- In-substituted wurtzite Al0.83Sc0.17N (16.7% cation-site substitution), zero stress, one Al32Sc8In8N48 special quasirandom structure (SQS): GGA-PBEsol (remark: the same calculation in HSE06 missed its lab check) computed energy gap (counting any defect levels) 2.7 eV
- 4H-SiC in P63mc, K on the C site, site 2b, first coordination shell 4 × Si, average site–Si distance 1.88 Å: r2SCAN with HSE06 band edges (remark: a lower state may be missing; an unsure finite-size correction; a charge may not be stable; the host's gap may be too narrow) (+4/+3) level relative to the valence band maximum 1.03 eV, (+4/+3) level's depth below the conduction band minimum 2.11 eV, (+3/+2) level relative to the valence band maximum 1.16 eV, (+3/+2) level's depth below the conduction band minimum 1.98 eV
- amorphous phase of InGaZnO4 (270 K/ps quench), In atom (neighbours O at 2.07, 2.11, 2.22 and 2.36 Å; nearest metal Zn at 2.91 Å; 1.77 Å from the defect) with the most spin in its sphere at an O vacancy (charge +1; the missing O was bonded to 1 In and 3 Zn; nearest metals In at 1.8 Å, Zn at 2.2 Å, Zn at 2.4 Å, Zn at 2.5 Å and Ga at 3.5 Å): r²SCAN (remark: a learned potential made the glass; it may ionize in a larger cell; this form is never the stable one in HSE06) s-projected atomic spin population (PAW sphere) 0.106 electrons, α minus β p-electron population in the atom's PAW sphere 0.064 electrons, d-orbital spin population in the atom's PAW sphere 0.010 electrons
- loss of one H atom from adsorbed SiHBr to the surface, forming SiBr* and H*, on Si-terminated MoSi2(112) in the tetragonal phase: r2SCAN+rVV10//rev-vdW-DF2 (remark: the same calculation in rev-vdW-DF2 missed its lab check; the barrier may be too low, as DFT didn't follow the whole path) activation energy from the adsorbed reactant 0.68 eV
- fcc Cu(110) with surface roughness modeled by 0.5 monolayer of extra Cu atoms at randomly chosen lattice positions, 2-sample average, 108 Å² lateral cell: r²SCAN (remark: not checked against measurements) k∥-conserving fraction of electron reflection 0.58, share of reflected electrons that change band 0.00
- m-HfO2, Pd on the Hf site, spin state with total moment 1 μB for defect charge -1 and 0 μB for defect charge -2, metastable form of the defect at charge -2: HISS (remark: a lower electronic state was found; such barriers missed their lab check, and real ones can be far lower) classical barrier to electron trapping by the defect in charge state -1, from configuration-coordinate curves 0.58 eV, Marcus barrier for electron capture in charge state -1 0.53 eV
- dissociative ionization of gaseous Hf(CF3)Cl3 by electron impact to give HfCl3 + CF3⁺ + 2 e⁻: ωB97M-V//ωB97X-D3(BJ) (remark: not checked against measurements) E_th (thermochemical, 0 K) 12.14 eV
- amorphous In-Ga-Zn-O (In:Ga:Zn = 2:1:1), In atom (bonded to 5 O; 3.71 Å from the defect) at interstitial H (charge +1; as a hydroxyl; nearest metals In at 2.7 Å, In at 2.7 Å, In at 2.8 Å, In at 3.2 Å and Ga at 3.4 Å): HSE06 on r2SCAN geometries (remark: such values missed their lab check, which had only other elements; a learned potential made the glass) ¹¹⁵In quadrupolar coupling constant C_Q 180 MHz
- ilmenite AgTaO3, P-1 phase, no external stress: HSE06 on r2SCAN+rVV10 geometries (remark: not checked against measurements; the ilmenite-type cell's phonons weren't tested) computed energy gap 4.1 eV
- the reaction Mo(NH3)F4* → Mo(NH3)F3* + F* on Mo/N-terminated β-Mo2N(001): r2SCAN+rVV10//rev-vdW-DF2 (remark: the same calculation in rev-vdW-DF2 missed its lab check; may include the slab's own magnetism) activation energy from the adsorbed reactant 1.44 eV
- a regular Si-Si bond near the interface of SiO2 on Si(001), 0.2 Å into the amorphous SiO2 from interface 2, total charge 0, reaction: Si-Si + HCl → Si-Cl + H-Si: HSE (remark: one path at one site in one model; an end point may not be fully relaxed; not checked against measurements) energy of the reaction-path starting point relative to the neutral site and HCl at infinite separation 0.42 eV
- *AlH2 → *AlH + *H on RuAl(100) (Al-terminated): optB88-vdW//rev-vdW-DF2 (remark: the same calculation in rev-vdW-DF2 missed its lab check) activation energy from the adsorbed reactant 0.75 eV